According to PBEsol, AuTaF6 (P4_2/mcm) (remark: doubtful: the cell is unstable against strain in DFT) has a C11 of 49.59 GPa, a C12 of 39.44 GPa, a C13 of 31.93 GPa, a C33 of 48.73 GPa and a C44 of -7.78 GPa.
According to MACE-MPA-0 (machine-learned potential), Pt5Zn3 (R-3m) has a G_H of 60.31 GPa, a Young's modulus (Voigt–Reuss–Hill average) of 164.3 GPa, a C11 of 280.6 GPa, a C12 of 139.9 GPa, a C13 of 158.6 GPa and a C33 of 314.5 GPa.
At the PBEsol level, La2PtAs2 (P6_3/mmc) (-3% (0001) biaxial strain) shows a calculated band gap of 0.00 eV.
According to PET-OMat-S (machine-learned potential), Pb3GeO8 (P2) (-4.5% (001) biaxial strain) has an energy relative to the unstrained structure of 35.33 meV per atom and an average in-plane normal stress (+ tensile, − compressive) of -10.28 GPa.